| Formula | Symmetry | Theory | Result |
|---|---|---|---|
| KAcSe4 | P4/nbm | r2SCAN+rVV10 | electric field gradient Vzz at K -0.34 ×10²¹ V/m²; electric field gradient asymmetry η at the potassium nucleus 0.00; size of the K NMR quadrupolar coupling CQ 0.490 MHz; highest zero-field quadrupole resonance frequency of the K nuclei 0.245 MHz; electric field gradient Vzz at Ac 1.43 ×10²¹ V/m²; electric field gradient asymmetry η at the actinium nucleus 0.00 |
| Sr2AgNpO6 | C2/m | r2SCAN | 2p-projected electron count per O site in the occupied bands 4.8; occupied O 2p band center relative to the valence band maximum -3.06 eV |
| Rb3NiO2 | P41212 | r2SCAN | B/G 2.06; compressional wave velocity 3.12 km s⁻¹; transverse elastic wave velocity vt 1.69 km s⁻¹; Debye-averaged speed of sound 1.89 km s⁻¹; Debye temperature (ΘD) 195 K; κ_min 0.44 W/mK |
| MnFePd4Ga2 | P4/mmm | r2SCAN | plasma frequency 5.94 eV; rms Fermi velocity ⟨v_F²⟩^(1/2) 7.00 ×10⁵ m/s; resistivity–mean free path product (ρλ) 11.0 ×10⁻¹⁶ Ω m²; lowest plasma frequency ωp 5.58 eV; maximum plasma frequency 6.11 eV; resistivity × MFP along the best axis 10.9 ×10⁻¹⁶ Ω m² |
| MnNi2Pd8 | C2/m | r2SCAN | ρ_calc 10.8 g/cm^3 |
| BiIrS | Pca21 | r2SCAN | electric field gradient Vzz at Bi 97.4 ×10²¹ V/m²; electric field gradient asymmetry η at the bismuth nucleus 0.04; size of the Bi NMR quadrupolar coupling CQ 994 MHz; highest zero-field quadrupole resonance frequency of the Bi nuclei 166 MHz; electric field gradient Vzz at S 0.84 ×10²¹ V/m²; electric field gradient asymmetry η at the sulfur nucleus 0.61 |
| La3Ni2Pt7 | R-3m | r2SCAN | enthalpy of formation -0.94 eV atom⁻¹ |
| Ca2IrZn2 | Immm | r2SCAN | mean Bader effective charge QB of Ca 1.35 e; mean Bader effective charge QB of Ir -1.89 e; mean Bader effective charge QB of Zn -0.41 e |